We ran r²SCAN+rVV10//rev-vdW-DF2 on MoI3 adsorbate on the silicon-terminated (112) face of tetragonal-phase MoSi2 (remark: the same calculation in rev-vdW-DF2 missed its lab check) and found that its adsorption energy ΔE_ads (exothermic negative) is -5.51 eV and its formation energy relative to Mo(s), HI(g) and H2(g) is -5.10 eV.
We ran rev-vdW-DF2//r²SCAN+rVV10 on the reaction SiPh(OMe)3 → SiPh(OMe)2* + OMe* (SiPh(OMe)3 = trimethoxy(phenyl)silane) on bare (110) face of molybdenum (1.12 nm² of surface per supercell) (remark: r2SCAN+rVV10 missed its lab check on barriers; crowded by its periodic images) and found that its activation barrier from the adsorbed state is 0.44 eV and its ΔETS (vs. separated reactants) is -3.55 eV.
When the etch step (*O)SiF3 + CH2F2(g) → *OCH2F + SiF4(g) (CH2F2 breaking the last Si-O back bond; once the site has reacted with 2 HF) on OH-terminated SiO2(101) (α-cristobalite, single silanols, 4.9 OH nm⁻²) (simulation box with 1.63 nm² in-plane area) is calculated with r²SCAN+rVV10, the slab HOMO energy vs. vacuum before the reaction step is -8.26 eV, the lowest unoccupied orbital energy of the initial slab on the absolute vacuum scale is -1.62 eV and the μ⊥(TS) − μ⊥(initial surface) per cell, positive toward the vacuum is -0.25 e Å.
We ran r²SCAN+rVV10 on AlMe2Cl adsorbed on bare Nb(110) (coverage 0.81 per nm², intact) (remark: this method missed its lab check; counts from the monomer, though the vapour can be largely dimers; at best metastable, as a reacted form is lower in r2SCAN+rVV10) and found that its adsorbate binding energy Eb (more negative = stronger binding) is -2.24 eV.
When an O atom (bonded to 2 In, 1 Ga and 1 Zn; 3.95 Å from the defect) at an O vacancy holding two H (charge 0; as two H on metals; the missing O was bonded to 3 Zn; nearest metals Zn at 1.6 Å, Zn at 2.1 Å, Zn at 2.3 Å, Zn at 3.1 Å and In at 3.7 Å) in amorphous InGaZnO4 cooled from the melt at 270 K/ps is calculated with HSE06 on r²SCAN geometries (remark: such values missed their lab check; a learned potential made the glass), the ¹⁷O QCC (C_Q) is -3.19 MHz.
We ran RPBE//r²SCAN+rVV10 on the etch step H2O2(g) → H2O (near the surface, with no covalent bond to it) + O (on its neighbour Si and the site's own Si), with the surface's Si-Si (the named bond) parted (the first reaction of H2O2 near the Si-Si back bond of (*Si)3SiF) on Si(111) capped by a monolayer of H, one on each topmost Si (periodic surface cell, 1.15 nm² in area) (remark: r2SCAN+rVV10 missed its lab check on barriers; another bond may react more easily) and found that its activation energy from the adsorbed state is 0.85 eV, its apparent activation barrier relative to the separated reactants is 0.95 eV, its backward reaction barrier is 4.85 eV and its overall activation energy, taken as the largest climb from any state to a later one is 0.95 eV.
When an Y-for-C substitution in 4H-silicon carbide [No. 186] (4H structure, yttrium shifted off the quasicubic carbon site to an interstitial-like position next to the vacancy, charge state +3) is calculated with r²SCAN, the Y displacement from the ideal lattice site is 1.02 Å.
When the reaction Hf-O + H2 → Hf-H + H-O of one molecule with one Hf-O bond in HfO2 (amorphous) (one site chosen for a low-lying TS, d(Hf–O) = 1.92 Å, ∠Hf–O–Hf = 113°, 7 O on the attacked Hf, 2 Hf on the leaving O) is calculated with r²SCAN+rVV10 (remark: this method missed its lab check on reaction energies; a learned potential made the glass; other bonds change too; the search is unsure in glasses with a metal; the attacked bond doesn't fully break), the ΔG of reaction at 25 °C, 1 bar per gas is 0.82 eV, the ΔG of reaction at 400 °C, 1 bar per gas is 1.31 eV and the ΔG of reaction at 900 °C, 1 bar per gas is 1.98 eV.
When an O atom (bonded to 4 In; 3.21 Å from the defect) at interstitial H (charge -1; as a hydroxyl; nearest metals In at 2.5 Å, In at 2.5 Å, In at 2.8 Å, In at 3.0 Å and In at 3.1 Å) in amorphous indium gallium oxide with an atomic In:Ga ratio of 3:1 is calculated with r²SCAN (remark: such values missed their lab check; a learned potential made the glass; it may ionize in a larger cell; metals trap two of the electrons, and in HSE06 such forms are almost never as stable as charge +1; includes a lasting rearrangement of the glass), the ¹⁷O QCC (C_Q) is 2.32 MHz and the η (EFG) is 0.81.
We ran PBEsol on rescaled r²SCAN geometries on O bound to a monovacancy in hexagonal hafnium [No. 194] (O coordination: 5 Hf, incl. E_f(vacancy), O source: O2 gas) (remark: not checked against measurements; a site further from the vacancy may bind it more) and found that its heat of solution without zero-point correction is -3.38 eV and its solution energy E_sol with r²SCAN ZPE is -3.35 eV.
We ran transition-state theory on PBE0-D3(BJ)//ωB97M-V on the gas-phase reaction SiH3(GeH3) → SiH2 + GeH4 (remark: not checked against measurements; the saddle lies below the separated products) and found that its log10 of the high-pressure-limit rate constant in s⁻¹ at 200 °C is -11.6, its log10 of the high-pressure-limit rate constant in s⁻¹ at 300 °C is -6.7 and its log10 of the high-pressure-limit rate constant in s⁻¹ at 400 °C is -3.3.
When the reaction O-[C4H12NSi]* + MoO2Cl2 → O-MoOCl2(O[C4H12NSi])* at a full inhibitor layer of bis(dimethylamino)dimethylsilane (bound by SiMe2(NMe2)2 + H* → SiC4H12N* + C2H7N; 2.0 per nm²), less one molecule per cell, on amorphous TiO2 with 4.1 OH/nm² (supercell area 1.46 nm², p_gas = 10 Pa) is calculated with transition-state theory on optB88-vdW//r²SCAN+rVV10 (remark: not checked against measurements; one patch of a glass that a learned potential made; with estimated vibrations), the log10 of the forward rate constant from the adsorbed state (s⁻¹) at 400 °C is 5.0.
We ran GGA-PBEsol on Ba-doped, O-deficient tetragonal Hf0.5Zr0.5O2 (P42/nmc) with Ba on 3.12% of cation sites and compensating vacancies on 1.56% of O sites (0% biaxial strain relative to the polar phase's (111) plane, lowest-energy orientation for this phase, one Zr16Hf15BaO63 SQS cell) (remark: the same calculation in r2SCAN+rVV10 missed its lab check; the tetragonal cell is distorted, and is tetragonal only on average) and found that its tr(ε^S)/3 (static, relative) is 37.5, its strain-clamped static relative permittivity normal to the film, c axis at about 55° to the normal is 33.3, its lowest principal low-frequency permittivity at constant strain, electronic plus ionic is 29.5, its intermediate principal value of the clamped static dielectric tensor is 34.8 and its largest principal static εr at constant strain is 48.3.
We ran HSE06 on r²SCAN geometries on an O atom (bonded to 1 In, 1 Ga and 2 Zn; 2.56 Å from the defect) at an O vacancy holding one H (charge -1; as H on metal; the missing O was bonded to 1 Ga and 2 Zn; nearest metals Ga at 1.5 Å, Zn at 1.7 Å, Zn at 1.8 Å, Zn at 2.7 Å and Ga at 3.3 Å) in amorphous mixed oxide of indium, gallium and zinc in the atomic proportions 1:3:6 (remark: such values missed their lab check; a learned potential made the glass; metals trap two of the electrons, and in HSE06 such forms are almost never as stable as charge +1) and found that its ¹⁷O QCC (C_Q) is -2.75 MHz.
We ran RPBE//r²SCAN+rVV10 on the etch step Cl2(g) → 2 Cl (each on 2 Cu) (Cl2 breaking its Cl-Cl bond) on bare Cu(110) (1.08 nm² cell) (remark: not checked against measurements) and found that its reaction energy referenced to the separated reactants is -3.70 eV.
When wurtzite AlN with In on 16.7% of the cation sites, with the dopants filling whole columns along c (stress-free, Al40In8N48 cell, single domain) is calculated with r²SCAN (remark: the same calculation in r2SCAN+rVV10 missed its lab check), the piezoelectric modulus d33 is 5.1 pm/V, the piezoelectric modulus d31 is -2.2 pm/V, the piezoelectric modulus d15 is -3.1 pm/V and the d33,f piezo coefficient of a clamped thin film (c-axis direction) is 3.87 pm/V.